Calculated properties

NbCr4C5 (R-3m) by PET-OMat-S (machine-learned potential) → E$_{form}$ 0.0 eV/atom